Calculated properties

According to r2SCAN, ScAuGa5 (space group P4/mmm) has a C11 of 128 GPa, a C12 of 46.0 GPa, a C13 of 73.6 GPa, a C33 of 125 GPa, a C44 of 11.4 GPa and a C66 of 19.5 GPa.

At the r2SCAN level, Y4SbAsS2 (space group P2/m) shows a λ at the reflectance dip of 710 nm and a R_min at the reflectivity dip of 20 %.

According to HSE06, Pb2MnWO6 (space group Fm-3m) has a calculated band gap of 2.49 eV.

According to r2SCAN+rVV10, GaGeTe3 (space group Cmc21) has a ρλ product along the least favorable axis of 62.0 ×10⁻¹⁶ Ω m².